Computed values

DFT (LDA) predicts that Ca2NBr (R-3m) (+0.75% biaxial strain in the (0001) plane) has a strain-induced change in total energy of 1.058 meV/atom and a half-trace of the in-plane stress tensor (compression negative) of 1.165 GPa. DFT-PBEsol gives AgGaSeTe (#9) (remark: doubtful: the gap is so narrow that the bands may be inverted) a reciprocal of the direction-averaged inverse hole effective mass of 0.073 m0. DFT-PBEsol predicts that SrMg2Al (#123) has a DOS within ~0.2 eV of E_F of 0.641 states/eV per atom. DFT-PBE predicts that ordered Hf0.5Ti0.5Br2.5Cl1.5 (#1) (under biaxial strain of -3% in the (001) plane) has a calculated E_g (direct) of 1.774 eV.